Computed values

Within DD-PBE0 on HSE06 geometries, S_{O}-V_{O} in beta-gallium oxide (charge +1, spin 1/2, on the O site with 3 Ga at a mean 1.91 Å and the O site with 3 Ga at a mean 1.91 Å, about C1 symmetry, nucleus: S with 3 Ga at 2.19 to 2.37 Å, part of the defect, 2.78 Å from the atom with the most spin) (remark: this charge is never the stable one) is found to have a quadrupole coupling constant (QCC) eQV_zz/h for sulfur-33 of 6.27 MHz and a local spin population from Voronoi analysis of 0.074 electrons.